Calculations on the Sn_In-V_Ga complex in monoclinic GaInO₄Zn [P2/m, #10] (Ga and Zn ordered in rows, charge -2, on the In site with 6 O at 2.17 to 2.23 Å, atom: O with 1 Sn at 2.03 Å and 2 In at 2.13 Å, 2.0 Å from the defect) with PBEsol ΔSCF on r2SCAN geometries (remark: such values missed their lab check) yield a core-level O 1s binding-energy shift (relative to the same site in the perfect crystal) of -1.03 eV and a core-level O 1s binding-energy shift (relative to the mean over O's sites in the perfect crystal) of -1.16 eV.